1. wurtzite-structure GaN with 41.7% of its cation sites occupied by Sc, (0001) film at -3% biaxial strain, one quasi-random Ga28Sc20N48 cell, single domain: DFT-r2SCAN (remark: not checked against measurements) piezoelectric constant e33 0.83 C/m², piezoelectric constant e31 -0.63 C/m², piezoelectric constant e15 -0.42 C/m², piezoelectric constant e31,f of a clamped film -1.01 C/m²
2. Pca2₁ HfO₂ with 6.25% Ti on the cation sites, (001) film at -3% biaxial strain, one quasi-random Hf30Ti2O64 cell, single domain, axis 1 the long one and 3 along the polarization as counted from fluorite: DFT-r2SCAN (remark: not checked against measurements) piezoelectric constant e33 -0.21 C/m², piezoelectric constant e31 -0.94 C/m², piezoelectric constant e32 -1.69 C/m², piezoelectric constant e15 -0.04 C/m², piezoelectric constant e24 0.90 C/m²
3. polar orthorhombic (Pca21) Hf0.5Zr0.5O2 with uncompensated vacancies on 1.56% of the O sites, (001) film at 0% biaxial strain, one quasi-random Hf16Zr16O63 cell, single domain, axis 1 the long one and 3 along the polarization as counted from fluorite: r2SCAN+rVV10 (remark: not checked against measurements) piezoelectric constant e33 -1.69 C/m², piezoelectric constant e31 -1.52 C/m², piezoelectric constant e32 -1.63 C/m², piezoelectric constant e15 -0.22 C/m², piezoelectric constant e24 0.68 C/m²
4. wz-ZnO with Y and compensating vacancies on 8.33% and 4.17% of the cation lattice sites, respectively, stress-free, one quasi-random Zn42Y4O48 cell, single domain: DFT-r2SCAN (remark: not checked against measurements; functionals disagree widely) piezoelectric constant e33 0.95 C/m²
5. Hf₀.₅Zr₀.₅O₂:(Ca,W) in the polar Pca2₁ phase, on 6.25% and 6.25% of cation sites respectively, stress-free, one quasi-random Hf14Zr14Ca2W2O64 cell, single domain, axis 1 the long one and 3 along the polarization as counted from fluorite: DFT (LDA) (remark: not checked against measurements) piezoelectric constant e33 -1.62 C/m², piezoelectric constant e31 -1.40 C/m², piezoelectric constant e32 -1.47 C/m², piezoelectric constant e15 -0.16 C/m², piezoelectric constant e24 0.75 C/m²
6. polar o-phase (Pca21) ZrO₂ containing uncompensated O vacancies at a site concentration of 3.12%, (111) film at +2% biaxial strain, Zr32O62 cell, single domain, axis 1 the long one and 3 along the polarization as counted from fluorite: r2SCAN+rVV10 (remark: not checked against measurements) piezoelectric constant e33 -1.93 C/m², piezoelectric constant e31 -2.20 C/m², piezoelectric constant e32 -2.01 C/m², piezoelectric constant e15 -0.36 C/m², piezoelectric constant e24 0.73 C/m²
7. Pca2₁ HfO₂ with 3.12% Ca on cation sites, compensated by vacancies on 1.56% of O sites, (111) film at -3% biaxial strain, one quasi-random Hf31CaO63 cell, single domain, axis 1 the long one and 3 along the polarization as counted from fluorite: DFT-PBEsol (remark: not checked against measurements) piezoelectric constant e33 -1.96 C/m², piezoelectric constant e31 -0.92 C/m², piezoelectric constant e32 -1.66 C/m², piezoelectric constant e15 -0.07 C/m², piezoelectric constant e24 0.72 C/m²
8. Hf₀.₅Zr₀.₅O₂:(Sc,Ta) in the polar Pca2₁ phase, on 12.5% and 12.5% of cation sites respectively, stress-free, one quasi-random Hf12Zr12Sc4Ta4O64 cell, single domain, axis 1 the long one and 3 along the polarization as counted from fluorite: r2SCAN+rVV10 (remark: not checked against measurements) piezoelectric constant e33 -1.52 C/m², piezoelectric constant e31 -1.95 C/m², piezoelectric constant e32 -1.71 C/m², piezoelectric constant e15 -0.33 C/m², piezoelectric constant e24 0.66 C/m²